Calculated properties

Task: estimate the r2SCAN result for tetragonal BaRh2SnGe [I4mm].
Answer: product of resistivity and electron mean free path along the least favourable axis 35.2 ×10⁻¹⁶ Ω m²

Q: What does r2SCAN give for tetragonal NiCrN2 [I-42d]?
A: The product of resistivity and electron mean free path along the least favourable axis is 23.1 ×10⁻¹⁶ Ω m² and the spin polarisation of the current is 100 %.

Task: estimate the r2SCAN result for tetragonal CoPd12Au3 [P4/mmm].
Answer: product of resistivity and electron mean free path along the least favourable axis 9.78 ×10⁻¹⁶ Ω m² and spin polarisation of the current 27 %

Task: estimate the r2SCAN result for CuZn2 [Pnma].
Answer: product of resistivity and electron mean free path along the least favourable axis 8.02 ×10⁻¹⁶ Ω m²

Q: What does r2SCAN give for orthorhombic NbAu [Cmme]?
A: The product of resistivity and electron mean free path along the least favourable axis is 13.7 ×10⁻¹⁶ Ω m².

Q: What does r2SCAN give for hexagonal La3NiPt2Zn3 [P-62m]?
A: The product of resistivity and electron mean free path along the least favourable axis is 21.4 ×10⁻¹⁶ Ω m².

Task: estimate the r2SCAN result for rhombohedral Mg3MnRh3 [R-3m].
Answer: product of resistivity and electron mean free path along the least favourable axis 16.2 ×10⁻¹⁶ Ω m²

Task: estimate the r2SCAN result for tetragonal PdPt7Si2 [I4/mmm].
Answer: product of resistivity and electron mean free path along the least favourable axis 20.4 ×10⁻¹⁶ Ω m²

Task: estimate the r2SCAN result for monoclinic Ca3Mg2Pd4 [C2/m].
Answer: product of resistivity and electron mean free path along the least favourable axis 23.7 ×10⁻¹⁶ Ω m²

Q: What does r2SCAN give for orthorhombic LaRh5As2 [Immm]?
A: The product of resistivity and electron mean free path along the least favourable axis is 25.7 ×10⁻¹⁶ Ω m².

Task: estimate the r2SCAN result for trigonal ZnAlB [P3m1].
Answer: product of resistivity and electron mean free path along the least favourable axis 18.6 ×10⁻¹⁶ Ω m²

Q: What does r2SCAN give for tetragonal Fe4Rh5Pt [P4/mmm]?
A: The product of resistivity and electron mean free path along the least favourable axis is 31.8 ×10⁻¹⁶ Ω m² and the spin polarisation of the current is 52 %.